PBEsol run on hydroxylated (101) face of α-cristobalite SiO₂ with 4.9 OH nm⁻² present as single silanols, band of the O-H stretch of weakly hydrogen-bonded OH bonded to Si (one mode per cell) at the reacting site before the step O-Ru(EtCp)* + N2H4 → O-Ru(NHNH2)* + EtCpH (earlier: Ru(EtCp)(dmpd) binds at O-H and loses dmpd as Hdmpd; dmpd = 2,4-dimethylpentadienyl), 1.6 nm² cell (remark: another conformer than in r2SCAN+rVV10) finished: mean bond distance of the stretching bonds = 0.986 angstrom